Simulation summary

1. reaction Ni(iPr-amd)2* → Ni(iPr-amd)* + iPr-amd* on Si-terminated NiSi2(111), iPr-amd: N,N'-diisopropylacetamidinate: RPBE//rev-vdW-DF2 (remark: this method puts whole depositions too far uphill) reaction energy (each species adsorbed separately) -2.35 eV
2. bare Mo(110), reaction C2H5S* + H2 → EtSH + H* at a full inhibitor layer of ethanethiol (bound by EtSH → C2H5S* + ½ H2; 5.9 per nm²), 1.54 nm² cell: rev-vdW-DF2//r2SCAN+rVV10 (remark: r2SCAN+rVV10 missed its lab check on layers' densities and losses) reaction energy (from the separated reactants to the adsorbed products) 0.77 eV, reaction energy (from the separated reactants to the separated products) 1.50 eV, desorption energy of the gaseous product 0.73 eV
3. adsorbed-state dissociation Al(CH3CH(CH2)CH3)F2* → AlF2* + CH3CH(CH2)CH3* on CoAl(110) terminated by both Al and Co: rev-vdW-DF2 (remark: this method puts whole depositions too far uphill) reaction energy (each species adsorbed separately) -0.18 eV
4. amorphous TiO2 surface with an OH density of 4.1 nm⁻², reaction [C4H9S]* + Ru(EtCp)2 → EtCp* + [C4H9S]Ru(EtCp) (Ru(EtCp)2 = bis(ethylcyclopentadienyl)ruthenium) at a full inhibitor layer of butanethiol (bound by BuSH + OH* → C4H9S* + H2O; 2.7 per nm²), less one molecule per cell,, simulation cell cross-section 1.46 nm²: optB88-vdW//r2SCAN+rVV10 (remark: not checked against measurements; one patch of a glass that a learned potential made) reaction energy (from the separated reactants to the separated products) 1.48 eV
5. clean Pt(111) surface, reaction MoCl5 → MoCl4* + Cl* at a full inhibitor layer of trimethoxy(propyl)silane (bound by Si(nPr)(OMe)3 → SiC6H15O3* + ½ H2; 1.8 per nm²), simulation cell cross-section 1.67 nm²: rev-vdW-DF2//r2SCAN+rVV10 (remark: not checked against measurements; its electronic state is in doubt; the inhibitors move aside, over an unknown barrier) reaction energy (from the separated reactants to the adsorbed products) -1.61 eV
6. elementary step AlH(CH3)2Cl* + TiCl3* → Al(CH3)2Cl* + TiHCl3* on Al-terminated Al3Ti(110): optB88-vdW//rev-vdW-DF2 (remark: this method puts whole depositions too far uphill; an adsorbate has partly split) reaction energy (each species adsorbed separately) -0.23 eV
7. elementary step Nb(CH3)3Cl2* + SiCl3* → Nb(CH3)3Cl* + SiCl4* on Si-terminated NbSi2(10-12): rev-vdW-DF2 (remark: this method puts whole depositions too far uphill) reaction energy (each species adsorbed separately) 0.58 eV
8. reaction Ru(dmbd)(CO)3* + O* → Ru(CO)3* + CH3C(CH2)C(CH2)(CH3)O* on Ru(10-11), dmbd: 2,3-dimethylbutadiene: r2SCAN+rVV10//rev-vdW-DF2 (remark: this method puts whole depositions too far uphill; a ligand is bound by another atom than usual) reaction energy (each species adsorbed separately) 0.85 eV
9. transfer of one CH3CH(CH3)O ligand from adsorbed Ti(CH3CH(CH3)O)(NH3) onto the N/Ti-terminated TiN(100) surface to leave adsorbed Ti(NH3): r2SCAN+rVV10//rev-vdW-DF2 (remark: this method puts whole depositions too far uphill) reaction energy (each species adsorbed separately) 1.41 eV
10. Langmuir–Hinshelwood step cyclo[CCCHCHCHCH](a) + O(a) → cyclo[CCCCHCHCH](a) + OH(a) over Ir(111): RPBE//rev-vdW-DF2 (remark: not checked against measurements) reaction energy (each species adsorbed separately) 1.01 eV
11. CH3CHCHC(CH3)O(ads) → CH3CCHC(CH3)O(ads) + H(ads) on CoSi(100) with mixed Co/Si termination: r2SCAN+rVV10//rev-vdW-DF2 (remark: not checked against measurements; the slab's lower magnetic state isn't used) reaction energy (each species adsorbed separately) 0.47 eV
12. AlH(CH3)2Cl* + Rh(CO)2* → Al(CH3)2Cl* + RhH(CO)2* step on the (110) surface of RhAl with mixed Al/Rh termination: optB88-vdW//rev-vdW-DF2 (remark: this method puts whole depositions too far uphill; a bond is so stretched that an adsorbate may be little more than its pieces) reaction energy (each species adsorbed separately) 0.37 eV
13. reaction Al(CH3CH(CH2)CH3)(acac)* → Al(acac)* + CH3CH(CH2)CH3* on Al-terminated θ-CuAl2(001), acac: acetylacetonate: RPBE//rev-vdW-DF2 (remark: this method puts whole depositions too far uphill; the surface itself rearranges) reaction energy (each species adsorbed separately) 0.91 eV
14. non-crystalline Si3N4 with 4.3 surface NH2 and 4.3 surface NH per square nanometer, reaction N-H* + WOCl4 → N-WOCl3* + HCl, simulation cell cross-section 1.16 nm²: HSE06-D3(BJ)//r2SCAN+rVV10 (remark: not checked against measurements; its edge-sharing tetrahedra may be unusually reactive; one patch of a glass that a learned potential made; the slab has a lower form) reaction energy (from the separated reactants to the adsorbed products) -1.03 eV, reaction energy (from the separated reactants to the separated products) -0.71 eV, reaction energy (from the separated reactants to the separated products, with the surface annealed) -0.88 eV, desorption energy of the gaseous product 0.32 eV
15. the reaction MoCl5* → MoCl4* + Cl* on Si-terminated tetragonal MoSi2(112): optB88-vdW//rev-vdW-DF2 (remark: this method puts whole depositions too far uphill) reaction energy (each species adsorbed separately) -0.58 eV
16. dissociation of adsorbed SiCl3OCH(CH3)2 into adsorbed CH3CH(CH3)O and SiCl3 on Si-terminated C49 TiSi2(021) (lattice parameters a < c < b): optB88-vdW//rev-vdW-DF2 (remark: not checked against measurements) reaction energy (each species adsorbed separately) -0.90 eV
17. dissociation step *Hf(NH2)Cl4 → *HfCl4 + *NH2 on the (100) facet of HfN terminated by both Hf and N: RPBE//rev-vdW-DF2 (remark: this method puts whole depositions too far uphill; the program warned about an electronic state) reaction energy (each species adsorbed separately) 0.41 eV
18. scission of surface-bound CH2N(CH2)NH2 into surface-bound CH2NCH2 and NH2 on Cu(111): RPBE//rev-vdW-DF2 (remark: not checked against measurements) reaction energy (each species adsorbed separately) -0.72 eV
19. amorphous Al2O3 surface with an OH density of 7.2 nm⁻², reaction [C6H5O]* + MoCl5 → Cl* + [C6H5O]MoCl4 at a full inhibitor layer of phenol (bound by phenol + OH* → C6H5O* + H2O; 3.6 per nm²), simulation cell cross-section 1.11 nm²: HSE06-D3(BJ)//r2SCAN+rVV10 (remark: not checked against measurements; one patch of a glass that a learned potential made; the slab has a lower form) reaction energy (from the separated reactants to the separated products) 0.48 eV
20. amorphous HfO2 surface with an OH density of 6.7 nm⁻², reaction OH* + PhSH → SPh* + H2O (PhSH = benzenethiol), simulation cell cross-section 1.19 nm²: ωB97M-V//r2SCAN+rVV10 (remark: not checked against measurements; one patch of a glass that a learned potential made) reaction energy (from the separated reactants to the adsorbed products) -0.99 eV, reaction energy (from the separated reactants to the separated products) 0.77 eV, reaction energy (from the separated reactants to the separated products, with the surface annealed) 0.55 eV, desorption energy of the gaseous product 1.76 eV
21. CH3N(CH)CH3* + O* → CH3N(C)CH3* + OH* step on the (110) surface of W: rev-vdW-DF2 (remark: not checked against measurements) reaction energy (each species adsorbed separately) 0.70 eV
22. SiCl2OH* → SiClOH* + Cl* on the Si-terminated tetragonal WSi2(112) surface: r2SCAN+rVV10//rev-vdW-DF2 (remark: not checked against measurements) reaction energy (each species adsorbed separately) -0.30 eV
23. SiOCH, modeled as methylated amorphous SiO2 with 2.8 Si-CH3 and 1.4 OH per nm², reaction C-H* + RuO4 → C-(RuO4·H)* at a full inhibitor layer of 1,3-dimethylimidazol-2-ylidene (bound by IMe + H* → C5H9N2*; 0.7 per nm²), simulation cell cross-section 1.45 nm²: r2SCAN+rVV10 (remark: not checked against measurements; one patch of a glass that a learned potential made; the slab may have a lower form) reaction energy (from the separated reactants to the adsorbed products) -0.95 eV
24. fluorinated β-Ga2O3(010), with 11.6 F per nm², ligand transfer F* + AlCl(CH3)2 → Cl* + AlF(CH3)2, which hands Cl to a top Ga atom (originally bonded to 3 F and 2 O; already with 2 Cl in place of as many F), 1.37 nm² cell: rev-vdW-DF2//r2SCAN+rVV10 (remark: not checked against measurements; other bonds change too; the surface is metastable, as it has a lower form) reaction energy (from the separated reactants to the adsorbed products, before desorption) -1.47 eV